DFT results

Task: estimate the r²SCAN+rVV10 with HSE06 band edges result for S vacancy in Ag3NbS4 (space group P-43m).
Answer: number of unpaired spins in charge state 0 0.00 and number of unpaired spins in charge state -1 1

Task: estimate the r²SCAN with HSE06 band edges result for a Ge-on-Ca antisite (Ge_{Ca}) in titanite-type CaGe2O5 (space group No. 15) (in the growth environment that most promotes this defect) (remark: further charges may be stable).
Answer: ΔEf(q = +2) with the Fermi energy at the VBM -2.35 eV, ΔEf(q = +1) with the Fermi energy at the VBM -0.42 eV and ΔEf(q = 0) with the Fermi energy at the VBM 1.18 eV

Q: What does DFT-r2SCAN give for the (100) facet of NbPtSi (space group No. 62) (Nb termination above Pt)?
A: The workfunction is 3.48 eV.

Task: estimate the DFT-r2SCAN result for the (20-1) facet of Zr6Rh2N (space group No. 12) (Zr termination above ZrRh).
Answer: outward relaxation of surface Zr atoms relative to the slab center -0.08 angstrom

Task: estimate the DD-RSH-CAM result for a Cu vacancy (V_{Cu}) in CuGa2AsS2 (space group No. 119).
Answer: ε(−1/0) − Ev 0.07 eV and Ec − ε(−1/0) 1.41 eV

Q: What does DFT-r2SCAN give for the (20-1) facet of ZrTi4N (space group No. 15) (a half layer of N termination above ZrTi4)?
A: The outward relaxation of surface N atoms relative to the slab center is -0.37 angstrom.

Task: estimate the r²SCAN+U result for a neutral Ca vacancy (V_{Ca}) in kutnohorite CaMn(CO3)2 (Ca-rich).
Answer: change in net magnetic moment 0.0 μ_B

Q: What does DFT-r2SCAN give for the Y-Y pair (Y_{Zr}–Y_{Zr}) in monoclinic ZrO2?
A: The relative energy of the most stable configuration found at 4.56 Å separation (q = -2, closest pair set to zero) is -0.04 eV.